First-principles data

Within GW (G0W0 from r²SCAN), triclinic NaSnBr3 (sodium tin bromide) (P1) is found to have a calculated band gap of 3.49 eV.